First-principles data

subsurface interstitial O under the Rh(100) surface (1.7 O atoms/nm², most stable site up to 2.15 Å deep) was studied in rev-vdW-DF2, where its height h of O above the top atoms of the bare surface equals -0.41 Å, its closest oxygen–rhodium contact distance equals 1.96 Å and its Bader effective charge of O equals -0.81 e.

subsurface interstitial O under the Si/Ti-terminated C54-TiSi2(131) surface (axes a < b < c, the most weakly bound atom of an adsorbed layer of 5.4 O atoms/nm² (4 per cell), with the others left on the surface, most stable site up to 2.15 Å deep) was studied in rev-vdW-DF2 (remark: metastable, as a structure with another adatom moved lies lower), where its height h of O above the top atoms of the bare surface equals -0.70 Å, its closest oxygen–silicon contact distance equals 1.72 Å, its closest oxygen–titanium contact distance equals 1.98 Å, its nearest-neighbor O–O distance between this atom and the rest of the layer equals 2.46 Å and its Bader effective charge of O equals -1.44 e.